{"compound": "Y2Sn3N6", "space_group": "C2/m", "method": "DFT (r2SCAN)", "density [g/cm³]": 6.72, "cohesive energy [eV/atom]": 4.77}
{"compound": "SrCaScTaO6", "space_group": "Pc", "method": "DFT (r2SCAN)", "density [g/cm³]": 5.90, "energy above competing phases [meV/atom]": 10, "cohesive energy [eV/atom]": 6.78}